DFT results

Q: What does PBE+U give for Ca2EuNi6Zn9 (P6/mmm)?
A: The magnetic moment is 0.39 μB/atom.

Q: What does DFT (LDA) give for MnNi (Amm2)?
A: The magnetic moment is 0.00 μB/atom.

Q: What does DFT-HSE06 give for BiRuO3 (R3m)?
A: The magnetic moment is 0.20 μB/atom.

Task: estimate the DFT-PBE result for Hf2MnGa3 (Pbcm).
Answer: magnetic moment 0.48 μB/atom